formula	space group	system	method	remark	defect formation enthalpy ΔHf [eV]
AgSn5	Fmmm	neutral Sn vacancy (site 2 of 3), 24-atom cell, Sn-rich	HSE	doubtful: it includes the strain energy of another functional's geometry	0.34
ordered Mg0.8Zn0.2Cu	P4/mmm, No. 123	neutral antisite Mg on the Zn sublattice, vs. pure elements, 40 atoms/cell	GGA-PBEsol	-	0.09
La3RhAl3Ge2	P31m	neutral La vacancy, 27-atom cell, from the pure elements	SevenNet-l3i5 (machine-learned potential)	-	2.77
MgAl4O7	C2/c, No. 15	neutral Al self-interstitial, vs. pure elements, 48 atoms/cell	r²SCAN	-	4.99
Al4NP2As	Cm, No. 8	neutral vacant P site (site 2 of 2), vs. pure elements, 32 atoms/cell	DFT-LDA	doubtful: it includes the strain energy of another functional's geometry	3.39
TaNb3P4	P1	neutral Nb vacancy (site 3 of 4), 32-atom cell, from the pure elements	r2SCAN+SOC	doubtful: it includes the strain energy of another functional's geometry	4.79
Ni8Cu3	C2/m, No. 12	neutral antisite Cu on the Ni sublattice (next to 2 Cu and 10 Ni), 33-atom cell, Ni-rich growth conditions	PET-OMat-S (machine-learned potential)	-	-0.04
ScZn2BiO6	R3, No. 146	neutral vacant O site (site 2 of 2), vs. pure elements, 40 atoms/cell	GGA-PBEsol	-	2.26